Simulation summary

Task: estimate the hybrid DFT (HSE06) result for InMo₄GeC₂(112̄0) (P6̄m2) (film 6.2 angstroms in thickness).
Answer: electronic DOS in a window of about ±0.2 eV centered on the Fermi energy 0.409 states/eV per atom

Q: What does PBEsol+DMFT give for nitrogen at the oxygen position (site 3 of 3) in Ti₂FeKO₆ (C2/c) (substitution level 1/24) (remark: not the ground state)?
A: The highest long-lived on-site d-electron moment in the paramagnetic (PM) phase is 4.608 μB and the highest instantaneous on-site magnetic moment of the d electrons is 4.647 μB.

Q: What does r2SCAN+rVV10 give for a sheet of In2SiS3 (P-1) (3 layers) (remark: doubtful: the k-points may have missed a band edge, or a crossing of bands)?
A: The electron band mass is 0.81 m0.

Q: What does HSEsol give for the (11-20) surface of PdNiCu2 (R-3m) (6.5 Å film)?
A: The magnetic moment is 0.24 μB per atom.